Computed values

At the SevenNet-0 (machine-learned potential) level, PtAgHg3Cu3 in Pmmm (remark: doubtful: the cell and its end members may not have kept one structure) shows an excess enthalpy over a mechanical mixture of Pmmm PtHg4Cu3 and Pmmm PtAg4Cu3 of -7.127 meV atom⁻¹. According to AM05, PtAg2Hg2Cu3 in Pmmm (remark: doubtful: it includes the strain energy of another functional's geometry) has an excess enthalpy over a mechanical mixture of Pmmm PtHg4Cu3 and Pmmm PtAg4Cu3 of -25.49 meV atom⁻¹.